First-principles data

We ran rev-vdW-DF2//r2SCAN+rVV10 on the etch step (*Si)(*SiH)SiF2 + H2O(g) → (*Si)SiF2(OH) + *SiH2 (H2O breaking the Si-Si chain bond; once the site has reacted with 1 HF) on Si(110) terminated with one H per outermost Si atom (in-plane supercell area: 1.25 nm2) (remark: not checked against measurements) and found that its pre-reaction adsorption energy, negative for a bound state is -0.20 eV, its reaction energy with the separated reactants as the zero of energy is -0.07 eV and its ΔE_rxn (separated reactants → product, most favourable site found) is -0.33 eV.